orthorhombic yttrium scandium aluminum nitride (YSc2AlN4) [Cmme] by DFT (PBEsol) (remark: doubtful: the gap is so narrow that the bands may be inverted) → mean electron mass 0.20 m_e